{"compound": "Th7Sc3Pt7Au3Pb7Sn3", "space_group": "R3m", "system": "start: r²SCAN", "method": "GW (G0W0@r2SCAN)", "calculated E_gap [eV]": 0.51}
{"compound": "GaTi2VO8", "space_group": "Cmce", "method": "r2SCAN+rVV10", "K0 [GPa]": 200}
{"compound": "LaWSbO6", "space_group": "P21/c", "method": "PBEsol", "shear modulus μ [GPa]": 33, "modulus of elasticity in tension [GPa]": 84}
{"compound": "Mn3Rh2Ir2", "space_group": "I4/mmm", "method": "r2SCAN", "ρ [g cm⁻³]": 13.18, "decomposition energy (negative if stable) [meV per atom]": 17, "cohesive energy Ec [eV atom⁻¹]": 5.35, "density of states at the Fermi level [per eV per atom]": 0.69}
{"compound": "RbCd18Zn17Se35Cl", "space_group": "Pm", "method": "HSEsol", "magnetization M [μB/atom]": 0.00}
{"compound": "Sr3ZrSi2O9", "space_group": "P-3m1", "method": "r2SCAN", "magnetization M [μB/atom]": 0.00}
{"compound": "RaBa3O4", "space_group": "Pm-3m", "method": "HSE06", "calculated E_gap [eV]": 3.12}
{"compound": "Y8Rh3Pt21", "space_group": "Fm-3m", "system": "interstitial B atom", "method": "r2SCAN", "binding energy of a single interstitial B atom [eV]": 3.11, "relaxation volume of one B interstitial [Å3]": 4.4, "ΔM_tot of the cell on adding one B atom [Bohr magnetons]": 2.14}
{"compound": "InVF3", "space_group": "Pm-3m", "method": "r2SCAN+rVV10", "me* [m0]": 0.42}
{"compound": "KBi3O5", "space_group": "Pc", "method": "r2SCAN", "cell volume per atom [A^3/atom]": 18.6}
{"compound": "(20-1) HfTi5N5 surface", "space_group": "C2/m", "method": "r2SCAN", "surface energy per unit area [J m⁻²]": 1.71}
{"compound": "(210) MgZnSnIrSbO8 surface", "space_group": "P2", "method": "r2SCAN", "remark": "may be polar", "surface energy per unit area [J m⁻²]": 1.24}